Calculated properties

According to LAK on r2SCAN geometries, an O vacancy (charge +1; the missing O was bonded to 4 In; nearest metals In at 2.2 Å, In at 2.3 Å, In at 2.5 Å, In at 2.5 Å and Ga at 3.5 Å) in a-InGaZnO4 (low density, 5.53 g/cc) (remark: not checked against measurements; a learned potential made the glass; this form is never the stable one in HSE06) has a standard deviation of the full EPR spectrum due to In, Ga and H hyperfine splittings of 236.6 mT, a root-mean-square width of the entire electron spin resonance spectrum arising from indium, gallium and hydrogen hyperfine interactions (neglecting the nucleus that broadens it most) of 153.8 mT and a participation ratio (PR) of the spin density as a fraction of a roughly 170-atom cell of 0.063.

According to HSE06 on r2SCAN geometries, an O vacancy (charge +1; the missing O was bonded to 1 In, 1 Ga and 1 Zn; nearest metals Zn at 2.1 Å, In at 2.4 Å, Ga at 2.4 Å, Ga at 2.6 Å and Zn at 3.2 Å) in a-InGaZnO (In:Ga:Zn = 3:2:1) (remark: not checked against measurements; a learned potential made the glass; this form is never the stable one in HSE06) has a standard deviation of the full EPR spectrum due to In, Ga and H hyperfine splittings of 141.8 mT, a root-mean-square width of the entire electron spin resonance spectrum arising from indium, gallium and hydrogen hyperfine interactions (neglecting the nucleus that broadens it most) of 49.7 mT and a participation ratio (PR) of the spin density as a fraction of a roughly 170-atom cell of 0.045.

At the HSE06 on r2SCAN geometries level, an O vacancy (charge +1; the missing O was bonded to 3 Ga; nearest metals Ga at 1.7 Å, Ga at 1.9 Å, Ga at 2.4 Å, Ga at 3.3 Å and Ga at 3.6 Å) in a-Ga2O3 (remark: not checked against measurements; a learned potential made the glass; this form is never the stable one in HSE06) shows a standard deviation of the full EPR spectrum due to In, Ga and H hyperfine splittings of 59.5 mT, a root-mean-square width of the entire electron spin resonance spectrum arising from indium, gallium and hydrogen hyperfine interactions (neglecting the nucleus that broadens it most) of 39.3 mT and a participation ratio (PR) of the spin density as a fraction of a roughly 180-atom cell of 0.042.

According to HSE06 on r2SCAN geometries, an O vacancy (charge +1; the missing O was bonded to 2 Ga and 1 Zn; nearest metals Zn at 1.8 Å, Ga at 1.8 Å, Ga at 2.9 Å, Ga at 3.2 Å and Ga at 3.2 Å) in a-InGaZnO (In:Ga:Zn = 1:2:1) (remark: not checked against measurements; a learned potential made the glass; this form is never the stable one in HSE06) has a standard deviation of the full EPR spectrum due to In, Ga and H hyperfine splittings of 90.4 mT, a root-mean-square width of the entire electron spin resonance spectrum arising from indium, gallium and hydrogen hyperfine interactions (neglecting the nucleus that broadens it most) of 6.9 mT and a participation ratio (PR) of the spin density as a fraction of a roughly 170-atom cell of 0.029.

At the LAK on r2SCAN geometries level, an O vacancy (charge +1; the missing O was bonded to 1 In and 2 Ga; nearest metals Ga at 1.5 Å, Ga at 1.9 Å, In at 2.4 Å, Ga at 3.5 Å and Ga at 3.5 Å) in amorphous indium-gallium oxide (1:2 In:Ga) (remark: not checked against measurements; a learned potential made the glass; this form is never the stable one in HSE06) shows a standard deviation of the full EPR spectrum due to In, Ga and H hyperfine splittings of 58.8 mT, a root-mean-square width of the entire electron spin resonance spectrum arising from indium, gallium and hydrogen hyperfine interactions (neglecting the nucleus that broadens it most) of 21.8 mT and a participation ratio (PR) of the spin density as a fraction of a roughly 180-atom cell of 0.047.

At the LAK on r2SCAN geometries level, an O vacancy (charge +1; the missing O was bonded to 3 Ga; nearest metals Ga at 1.6 Å, Ga at 2.7 Å, Ga at 2.8 Å, Ga at 3.1 Å and Ga at 3.4 Å) in amorphous Ga-Zn oxide (Ga:Zn = 5:1) (remark: not checked against measurements; a learned potential made the glass; this form is never the stable one in HSE06) shows a standard deviation of the full EPR spectrum due to In, Ga and H hyperfine splittings of 162.9 mT, a root-mean-square width of the entire electron spin resonance spectrum arising from indium, gallium and hydrogen hyperfine interactions (neglecting the nucleus that broadens it most) of 4.2 mT and a participation ratio (PR) of the spin density as a fraction of a roughly 170-atom cell of 0.020.

At the LAK on r2SCAN geometries level, an O vacancy (charge +1; the missing O was bonded to 3 In; nearest metals In at 2.0 Å, In at 2.2 Å, In at 2.3 Å, In at 3.1 Å and In at 3.6 Å) in a-InGaZnO (In:Ga:Zn = 10:1:1) (remark: not checked against measurements; a learned potential made the glass; it may ionize in a larger cell; this form is never the stable one in HSE06) shows a standard deviation of the full EPR spectrum due to In, Ga and H hyperfine splittings of 261.3 mT, a root-mean-square width of the entire electron spin resonance spectrum arising from indium, gallium and hydrogen hyperfine interactions (neglecting the nucleus that broadens it most) of 44.9 mT and a participation ratio (PR) of the spin density as a fraction of a roughly 180-atom cell of 0.061.

At the DFT-r2SCAN level, an O vacancy (charge +1; the missing O was bonded to 1 In and 2 Ga; nearest metals Ga at 1.8 Å, Ga at 1.8 Å, In at 2.3 Å, Zn at 3.1 Å and Ga at 3.4 Å) in a-InGaZnO (In:Ga:Zn = 1:1:2) (remark: not checked against measurements; a learned potential made the glass; this form is never the stable one in HSE06) shows a standard deviation of the full EPR spectrum due to In, Ga and H hyperfine splittings of 39.8 mT, a root-mean-square width of the entire electron spin resonance spectrum arising from indium, gallium and hydrogen hyperfine interactions (neglecting the nucleus that broadens it most) of 19.1 mT and a participation ratio (PR) of the spin density as a fraction of a roughly 160-atom cell of 0.066.